First-principles data

Within r2SCAN, a film, in (110) orientation, of Mg2Cr2O7 (≈15-Å-thick layer with the outermost O substituted by Se, indices in the ordered crystal's lattice basis) is found to have a highest spin moment of any atom of 1.811 Bohr magnetons.
rhombohedral MgFe3C (R-3m) was studied in HSE06, where its highest spin moment of any atom equals 2.619 Bohr magnetons.